Crystal	Space group	Case	Method	Formation energy [eV]
GeSi₂	I4̄m2, no. 119	neutral Si vacancy (next to 4 Ge), 30-atom supercell, Si-rich conditions	PET-OMat-S (machine-learned potential)	2.72